Computed values

Within DFT (LDA), Ti₄CoPt₃Si₄ in Pm is found to have a density of states within about 0.4 eV of the Fermi energy of 0.593 states/eV per atom. Within TM, Au6CuSn12 in R-3 (remark: doubtful: it includes the strain energy of another functional's geometry) is found to have an E_form of -0.1 eV per atom. The (100) surface of VRh in Cmmm (11.5 Å film) was studied in DFT-r2SCAN, where its work function φ equals 4.6 eV. Within DFT-PBEsol, IrPt (101̄1) in R3̄m (4.7 Å film) is found to have a density of states within about 0.2 eV of the Fermi energy of 1.439 states/eV per atom. Within DFT-PBEsol, LaLu3Te2SeS in Pm is found to have a density of states within about 0.4 eV of the Fermi energy of 0.401 states/eV per atom, a shear modulus (VRH average) of 34.99 GPa, a Hill-averaged Young's modulus of 91.32 GPa, a frequency of the highest optical mode at Γ in the computed cell of 322.0 cm^-1, a ΔE_mix vs. P2/m La₄Te₂SeS and P2/m Lu₄Te₂SeS of 9.942 meV atom⁻¹ and a ν (Hill average) of 0.305. Zr6Si2O15F in Cm (far pair) was studied in DFT-HSE06 (remark: doubtful: the reference from which the result counts may be unsound), where its E(pair) − E(isolated defects) equals -0.863 eV. Neutral Au on the Ag site (Au(Ag)) in Au₃Ag in Pmm2 (32-atom cell, Ag-rich) was studied in DFT-HSE06 (remark: doubtful: it includes the strain energy of another functional's geometry), where its formation energy equals 0.2 eV. Within r2SCAN+rVV10, the (10-11) surface of Sc2Ag2C in R-3m (11.2 Å film) (remark: doubtful: the cells may differ in a second way, such as a distortion that only some of them made, so their differences needn't come from the stated change) is found to have an E_surf of 1.3 J/m2. A (001) slab of Mg₂ZnO₃ (about 13 Å thick ({100} on the underlying cubic axes), with Cd for the outermost Zn) was studied in DFT (LDA), where its E_vac − E_CBM equals 3.1 eV. HfVGe (100) in P4/nmm (7.3 Å film) was studied in rev-vdW-DF2 (remark: doubtful: it includes the strain energy of another functional's geometry), where its E_surf equals 2.6 J/m2. Cs₂LuAgF₆ (110) in Fm3̄m (12.9 Å film) was studied in N12-SX, where its ionization potential equals 6.6 eV. CaLa₂As₂ (100) in P4/mbm (8.0 Å film) was studied in r2SCAN+D3(BJ), where its E_surf equals 1.5 J/m2. The (001) surface of ZnO2 in Pa-3 (9.8 Å film) was studied in DFT-PBEsol, where its E_vac − E_CBM equals 3.4 eV. Within DFT-PBEsol, Cd₄HgS₄Te (010) in Imm2 (8.5 Å film) is found to have an E_vac − E_CBM of 4.4 eV. Within SevenNet-0 (machine-learned potential), CaNbO₃ (100) in Pnma (5.6 Å film) is found to have an E_surf of 0.8 J/m2. Na₄La₂TcReN₈ in C2 was studied in DFT-PBEsol, where its calculated density equals 4.595 g/cm³, its mean NN distance equals 2.043 Å, its unit-cell parameter a equals 7.598 Å, its lattice constant b equals 9.588 Å, its c equals 7.600 Å and its conventional unit cell angle β equals 90.00 °. Within WC, the (110) surface of Au13Cu2 in P-1 (7.9 Å film) is found to have a work function φ of 5.1 eV. SmNi₂B₂C in I4/mmm was studied in DFT-r2SCAN, where its net spin moment equals 0.9 μ_B/atom. Au₂Cu₃ (0001) in R3̄m (3.6 Å film) was studied in PBEsol+SOC (remark: doubtful: the k-mesh, or the interpolation on it, may be too coarse), where its work function φ equals 5.2 eV. Within DFT-r2SCAN, the (110) surface of Mg3IrAu2 in P4/mmm (6.6 Å film) (remark: doubtful) is found to have a density of states within about 0.2 eV of the Fermi energy of 0.332 states/eV per atom. Within DFT (LDA), Ti at the Y position (Ti(Y)) (17-fold site) in Y₃Ag₃Ga₈ in C2/m (1 in 6) is found to have a density of states within about 0.4 eV of the Fermi energy of 0.397 states/eV per atom, a M_tot per cell of 0.000 Bohr magnetons and a largest single-site spin moment (m_max) of 0.000 Bohr magnetons. Within DFT-HSE06, a (112̄0) slab of barium hexafluoronickelate(IV) (BaNiF₆) in R3̄m (7.3 Å film) is found to have a computed direct gap Eg,dir of 4.253 eV. Si at the Ge position (Si(Ge)) in Ru₄Zn₂GaGe in P4/mmm (1 in 4) was studied in DFT-HSE06 (remark: doubtful: it includes the strain energy of another functional's geometry), where its ΔE_sub equals -0.8 eV. Within DFT-PBEsol, B₃N₂As (100) in I4̄m2 (8.5 Å film) is found to have an E_surf of 0.4 J/m2. Within vdW-DF-cx, NiAs-type PtSn in P6₃/mmc is found to have a density of states within about 0.4 eV of the Fermi energy of 0.368 states/eV per atom. Within PET-OMAD-S (machine-learned potential), the neutral Ga vacancy (V(Ga)) (site 1 of 4) in Ti₃Ga₅ in Pmmm (32-atom cell, Ga-rich) is found to have a formation energy of 1.1 eV. FrRbK₂Br₄ in P2/m was studied in DFT-HSE06, where its E_form equals -1.9 eV per atom. Within DFT-r2SCAN, Zr₃NbO in Pm3̄m is found to have a density of states within about 0.4 eV of the Fermi energy of 0.774 states/eV per atom. Within MACE-MPA-0 (machine-learned potential), Fe₂Sc₄SiGe₃ in Cm is found to have a polycrystalline transverse sound velocity of 3.086 km/s and a Debye temperature ΘD from the average sound velocity of 397.1 K. Within AM05, epsilon-nickel nitride is found to have a density of states within about 0.4 eV of the Fermi energy of 0.723 states/eV per atom. Within DFT-r2SCAN, Pd substituting for Au in BaAuSn3 in I4mm (1 in 5) is found to have a unit-cell parameter a of 5.021 Å, a c of 11.24 Å, an average of the 5 shortest interatomic distances from the doping site of 2.694 Å and a change in average atomic volume of -1.044 %. beta-barium hexafluorozirconate was studied in HSE03, where its computed direct gap Eg,dir equals 8.555 eV.